First-principles data

ZrAu2K2Te4 [C222] by BLYP (remark: doubtful) -> hole effective mass m_h* harmonically averaged over directions 0.782 m₀
AuK2I2Br3 [P1] by r2SCAN meta-GGA (remark: doubtful) -> hole effective mass m_h* harmonically averaged over directions 0.300 m₀
ordered Na0.25Li0.75S [C222] by optB88-vdW (remark: doubtful) -> hole effective mass m_h* harmonically averaged over directions 0.826 m₀
ZnCdHgS3 [Cc] by r2SCAN meta-GGA -> hole effective mass m_h* harmonically averaged over directions 0.337 m₀, Voigt–Reuss–Hill shear modulus 20.95 GPa, Hill-averaged Young's modulus 56.76 GPa, ΔE_mix vs. Cmc21 Cd2HgS3 and Cmc21 Zn2HgS3 1.452 meV per atom, Poisson's ratio (Voigt–Reuss–Hill average) 0.355, v_L (polycrystal) 4.075 km/s
MgBaSe2O8 [R-3] by DFT (PBEsol) (remark: doubtful) -> hole effective mass m_h* harmonically averaged over directions 2.691 m₀
Ag2LiCsBr4 [I222] by EV93 -> hole effective mass m_h* harmonically averaged over directions 0.994 m₀
Ru2OsP12 [P1] by MGGAC (remark: doubtful) -> hole effective mass m_h* harmonically averaged over directions 0.707 m₀
B4PAsSb2 [R3m] by vdW-DF2 -> hole effective mass m_h* harmonically averaged over directions 0.249 m₀